Within r²SCAN+rVV10, Ag2InTaS4 (space group #121) is found to have a density of 5.49 g/cm³ and a cohesive energy of 4.25 eV/atom.

Within r²SCAN+D4, (N2S3)(AsF6)2 (space group #1) is found to have a density of 3.06 g/cm³.

Within r2SCAN, Si5TeO12 (space group #5) is found to have a density of 2.72 g/cm³ and a cohesive energy of 5.96 eV/atom.

LuB12 (space group Fm-3m) was studied in r2SCAN, where its density equals 4.91 g/cm³, its energy above competing phases equals -28 meV/atom, its cohesive energy equals 6.31 eV/atom and its states at Fermi level equals 0.07 per eV per atom. Measurements on it find a density of 4.866 g/cm³ (X-ray density).

strontium lanthanum gallate (SrLaGaO4) (space group #107) was studied in r2SCAN, where its density equals 6.42 g/cm³, its energy above competing phases equals -5 meV/atom and its cohesive energy equals 5.84 eV/atom. In experiments on SrLaGaO4 (K2NiF4 type, I4/mmm), the density is 6.388 g/cm³.

LiBe5H11 (space group #14) was studied in r2SCAN, where its density equals 0.77 g/cm³ and its energy above competing phases equals 14 meV/atom.

Within r2SCAN, Cs3LaBr6 (space group #14) is found to have a density of 3.64 g/cm³, an energy above competing phases of 19 meV/atom and a cohesive energy of 3.56 eV/atom.

ordered CoSn0.5Ge0.5S3 (space group #101) was studied in r2SCAN, where its density equals 3.65 g/cm³ and its cohesive energy equals 3.86 eV/atom.

Within r²SCAN+U, rubidium ferrite (RbFeO2) (space group #61) is found to have a density of 4.27 g/cm³ and an energy above competing phases of -86 meV/atom.

Within r2SCAN, TiMn3Sb4 (space group #194) is found to have a density of 6.73 g/cm³, an energy above competing phases of 24 meV/atom, a cohesive energy of 3.36 eV/atom and a states at Fermi level of 0.54 per eV per atom.

V2Si (space group #62) was studied in r2SCAN, where its density equals 5.47 g/cm³, its cohesive energy equals 5.21 eV/atom and its states at Fermi level equals 0.44 per eV per atom. Measurements on V2Si (phase not stated) find a density of 5.48 g/cm³ (288 to 298 K).

Within r²SCAN+rVV10, Zn5(ClO4)(NO3)9 (space group #1) is found to have a density of 3.21 g/cm³ and a cohesive energy of 3.64 eV/atom.

BiTaS3 (space group #28) was studied in r²SCAN+rVV10, where its density equals 7.56 g/cm³, its energy above competing phases equals 47 meV/atom, its cohesive energy equals 4.87 eV/atom and its states at Fermi level equals 0.45 per eV per atom.

EuNi2Ir3 (space group P6/mmm) was studied in r2SCAN, where its density equals 14.72 g/cm³, its energy above competing phases equals 1 meV/atom, its cohesive energy equals 5.77 eV/atom and its states at Fermi level equals 1.40 per eV per atom.

Within r²SCAN+rVV10, CuSb2Xe4F20 (space group I-4) is found to have a density of 4.24 g/cm³, an energy above competing phases of 0 meV/atom and a cohesive energy of 2.65 eV/atom.

Within r²SCAN+U+rVV10, thallium cobalt trichloride (TlCoCl3) (space group #62) is found to have a density of 5.35 g/cm³.

Within r2SCAN, BaPbTi2O6 (space group P4mm) is found to have a density of 6.85 g/cm³, an energy above competing phases of 6 meV/atom and a cohesive energy of 6.10 eV/atom.

Within r2SCAN, cubic elpasolite cesium lanthanum lithium bromide is found to have a density of 4.08 g/cm³, an energy above competing phases of 12 meV/atom and a cohesive energy of 3.60 eV/atom. As measured, Cs2LiLaBr6 (elpasolite, Fm-3m) has a density of 4.2 g/cm³ (single crystal, Ce-doped).

Ca4Ru8B7 (space group #6) was studied in r2SCAN, where its density equals 6.68 g/cm³, its cohesive energy equals 5.67 eV/atom and its states at Fermi level equals 0.39 per eV per atom.

ordered Cs0.5K0.5TaSe3 (space group #8) was studied in r²SCAN+rVV10, where its density equals 5.80 g/cm³, its energy above competing phases equals 5 meV/atom and its cohesive energy equals 4.59 eV/atom.

Within r2SCAN, NaN3 (space group C2/m) is found to have a density of 1.93 g/cm³, an energy above competing phases of -20 meV/atom and a cohesive energy of 3.99 eV/atom. In the lab, NaN3 (F5_1, trigonal, R-3m) shows a density of 1.846 g/cm³.

Pd5Pb3 (space group C2/c) was studied in r2SCAN, where its density equals 12.63 g/cm³, its energy above competing phases equals 10 meV/atom, its cohesive energy equals 3.91 eV/atom and its states at Fermi level equals 0.54 per eV per atom.

vanadium(III) oxide hydroxide (VO(OH)) (space group #62) was studied in r2SCAN, where its density equals 3.99 g/cm³, its energy above competing phases equals -12 meV/atom, its cohesive energy equals 5.24 eV/atom and its states at Fermi level equals 0.07 per eV per atom. In experiments on VO(OH) (Pnma), the density is 4 g/cm³ (montroseite).

beta-zirconium chloronitride was studied in r²SCAN+D3, where its density equals 4.51 g/cm³ and its energy above competing phases equals -189 meV/atom.

Within r²SCAN+U, chromium(IV) fluoride (CrF4) (space group #5) is found to have a density of 2.13 g/cm³ and an energy above competing phases of 94 meV/atom. When CrF4 (amorphous) is measured, the density is 2.89 g/cm³.

KTl4Te3 (space group #140) was studied in r²SCAN+rVV10, where its density equals 7.88 g/cm³, its cohesive energy equals 2.70 eV/atom and its states at Fermi level equals 0.643 per eV per atom.

Sr3FeMoO7 (space group #107) was studied in r2SCAN, where its density equals 5.45 g/cm³, its energy above competing phases equals 25 meV/atom, its cohesive energy equals 5.60 eV/atom and its states at Fermi level equals 0.26 per eV per atom.

Within r2SCAN, TlPaF6 (space group #84) is found to have a density of 6.39 g/cm³, an energy above competing phases of -26 meV/atom and a cohesive energy of 5.30 eV/atom.

Within r²SCAN+D4, PHF2 (space group #2) is found to have a density of 2.12 g/cm³ and an energy above competing phases of 200 meV/atom.

Within r2SCAN, LaMn2Ni3 (space group #191) is found to have a density of 7.44 g/cm³, an energy above competing phases of 44 meV/atom, a cohesive energy of 4.30 eV/atom and a states at Fermi level of 0.57 per eV per atom.

caesium hexafluoroaluminate (Cs3AlF6) (space group #225) was studied in PBE, where its density equals 4.29 g/cm³, its energy above competing phases equals -19 meV/atom and its cohesive energy equals 4.38 eV/atom.

YNbSe2Br5 (space group F222) was studied in r²SCAN+D4, where its density equals 4.31 g/cm³ and its energy above competing phases equals 32 meV/atom.